Calculated properties

Compound & Symmetry & Case & Method & Remark & A_iso(⁶⁹Ga) [MHz] & ⁶⁹Ga anisotropic hyperfine parameter b (A∥ = a + 2b) [MHz] \\
\hline
wurtzite GaN & P6₃mc & complex formed by a F interstitial defect and a P dopant on a N site (Fᵢ–P_{N}), charge 0, spin 1/2, about Cs symmetry, nucleus: Ga with 3 N at 1.91 to 1.93 Å and 1 P at 2.27 Å, 2.27 Å from the atom with the most spin & r²SCAN on HSE06 geometries & this charge is never the stable one; the isotropic part lacks core polarization; in a test radical the isotropic part was over 25% off the all-electron value & 104 & 53.4 \\